Computed values

[CCSD(T)//ωB97X-D3(BJ)] gas-phase dissociative ionization e⁻ + SiH2Et2 → SiH2Et⁺ + C2H5 + 2 e⁻ (remark: not checked against measurements): Eth (thermochemical, 0 K) = 10.73 eV
[B2GP-PLYP-D3(BJ)//ωB97X-D3(BJ)] gas-phase EI fragmentation HfOF2 + e⁻ → [HfF2]⁺ + O + 2e⁻ (remark: not checked against measurements): Eth (thermochemical, 0 K) = 14.60 eV
[PBE0-D3(BJ)//ωB97X-D3(BJ)] gas-phase dissociative electron attachment e⁻ + SiCl2(OiPr) → SiCl(OiPr) + Cl⁻ (remark: not checked against measurements): Eth (thermochemical, 0 K) = -0.66 eV
[r2SCAN-D4//ωB97X-D3(BJ)] the gas-phase dissociative ionization e⁻ + Ti(SiH3)(OMe)3 → Ti(OMe)3⁺ + SiH3 + 2 e⁻ (remark: not checked against measurements): Eth (thermochemical, 0 K) = 8.50 eV
[ωB97M-V//ωB97X-D3(BJ)] gas-phase dissociative ionization e⁻ + GeCl(NMe2)2 → Ge(NMe2)2 + Cl⁺ + 2 e⁻ (remark: not checked against measurements): Eth (thermochemical, 0 K) = 15.18 eV
[ωB97M-V//ωB97X-D3(BJ)] gas-phase dissociative ionization e⁻ + TeCl(OMe) → TeCl + OCH3⁺ (rearranged) + 2 e⁻ (remark: not checked against measurements): Eth (thermochemical, 0 K) = 9.31 eV
[ωB97M-V//ωB97X-D3(BJ)] gas-phase dissociative electron attachment e⁻ + IrMeF → IrMe⁻ + F (remark: not checked against measurements; a ground state's spin is unsure): Eth (thermochemical, 0 K) = 3.10 eV
[PBE0-D3(BJ)//ωB97X-D3(BJ)] gas-phase dissociative electron attachment e⁻ + MoMeCl4 → MoMeCl3 + Cl⁻ (remark: not checked against measurements): Eth (thermochemical, 0 K) = -1.40 eV
[PBE0-D3(BJ)//ωB97X-D3(BJ)] gas-phase ion-pair formation e⁻ + Ga(vinyl)2 → Ga(vinyl)⁺ + C2H3⁻ + e⁻ (remark: not checked against measurements): Eth (thermochemical, 0 K) = 9.02 eV
[PBE0-D3(BJ)//ωB97X-D3(BJ)] dissociative electron capture by InCl(OH)2 in the gas phase giving InCl(OH) + OH⁻ (remark: not checked against measurements): Eth (thermochemical, 0 K) = 1.76 eV
[ωB97M-V//ωB97X-D3(BJ)] dipolar dissociation (DD) channel e⁻ + IrOF4 → F⁻ + [IrOF3]⁺ + e⁻ (gas phase) (remark: not checked against measurements): Eth (thermochemical, 0 K) = 10.63 eV
[PBE0-D3(BJ)//ωB97X-D3(BJ)] gas-phase ion-pair formation e⁻ + c-C6H12 → C6H11⁺ (SMILES [CH]1CCCCC1) + H⁻ + e⁻, parent molecule: cyclohexane (remark: not checked against measurements): Eth (thermochemical, 0 K) = 10.43 eV
[r2SCAN-D4//ωB97X-D3(BJ)] gas-phase dissociative ionization e⁻ + Zr(NH2)2(NMe2)2 → Zr(NH2)2(NMe2)⁺ + NMe2 + 2 e⁻ (remark: not checked against measurements): Eth (thermochemical, 0 K) = 8.99 eV
[r2SCAN-D4//ωB97X-D3(BJ)] gas-phase dissociative ionization e⁻ + TeH(NEtMe) → Te(NEtMe)⁺ + H + 2 e⁻ (remark: not checked against measurements; a ground state's spin is unsure): Eth (thermochemical, 0 K) = 9.72 eV
[B2GP-PLYP-D3(BJ)//ωB97X-D3(BJ)] gas-phase dissociative electron attachment e⁻ + Hf(MeCp)2Me → Hf(MeCp)Me⁻ + MeCp (remark: not checked against measurements; spin-contaminated): Eth (thermochemical, 0 K) = 4.50 eV
[PBE0-D3(BJ)//ωB97X-D3(BJ)] the gas-phase dissociative electron attachment e⁻ + IrCl(PF3)2 → Ir(PF3)2 + Cl⁻ (remark: not checked against measurements): Eth (thermochemical, 0 K) = 0.93 eV